{"formula": "cubic C", "sg": "No. 227", "case": "H–C complex (H_i–C_i), 0 charge state, S = 1/2, symmetry close to Cs", "xc": "r2SCAN on HSE06 geometries", "spin population summed over all C atoms [electrons]": 1.00, "spin population summed over all H atoms [electrons]": 0.00}